DFT results

When a neutral As-site vacancy in RbK2Cu3As2 (space group R-3m, rhombohedral) (vs. pure elements, 32 atoms/cell) is calculated with MACE-MPA-0 (machine-learned potential), the defect formation enthalpy ΔHf is 2.58 eV.